monoclinic KH₂PO₃S (Cm, no. 8), +2% (001) biaxial strain
functional: PBEsol
energy relative to the unstrained cell: 2.110 meV/atom
mean in-plane stress, positive in tension: 1.441 GPa

cubic KVCl₆ (F-43m, no. 216), under uniaxial strain of +1% in the [111] direction
functional: r2SCAN
energy relative to the unstrained cell: 0.053 meV/atom
uniaxial stress, positive in tension: 0.150 GPa

hexagonal molybdenum(IV) sulfide (P-6m2, no. 187), (0001) biaxial strain, ε∥ = +3%, ε⊥ = 0
functional: r²SCAN+D3(BJ)
energy relative to the unstrained cell: 27.07 meV/atom
mean in-plane stress, positive in tension: 7.642 GPa

rhombohedral Sn₆GeSi₃ (R3m, no. 160), -1.5% (0001) biaxial strain
functional: PET-OMAD-S (machine-learned potential)
energy relative to the unstrained cell: 3.746 meV/atom
mean in-plane stress, positive in tension: -1.417 GPa